Simulation summary

surface obtained by adding 1.4 Br atoms per nm² to bare Cu(110), recoil ejection of Br from the surface, kick along the outward normal to the Br atom, which has 2 Br-Cu bonds to the surface and is outermost, 0.72 nm² cell at 0 K by r2SCAN => mean Br–Cu anchoring bond length, pre-kick 2.38 Å, QTAIM charge of the kicked Br atom prior to the kick -0.48 e, mean Bader charge on the bonded Cu neighbors before the kick 0.16 e